First-principles data

Q: What does PBE give for the (110) surface of diamond-cubic Ge [Fd-3m] (14.3 Å film, hydrogen-capped)?
A: The E_vac − E_VBM is 4.32 eV.

Task: estimate the PBEsol result for Hg2Al3InTe8 [C2].
Answer: density ρ 5.916 g/cm3, mean nearest-neighbour (NN) spacing 2.674 Å, unit-cell edge length a 8.751 Å, lattice constant b 11.84 Å, c-axis length 8.762 Å and ∠(a, c) of the conventional cell 90.04 deg